Computed values

At the r2SCAN+rVV10 level, one H2O molecule in porous organosilicate glass (SiCOH) with two methyl groups to three Si (modelled as Si27C18O45H54) (at one cell's bottleneck, centred 2.9 Å from the nearest atom of the undisturbed glass, closest contact H to O 2.08 Å, at the transition state) (remark: the glass is a bond-switching model; a lower path may be missing) shows a harmonic wavenumber of the guest with the glass held still (7th highest mode) of 120 cm-1.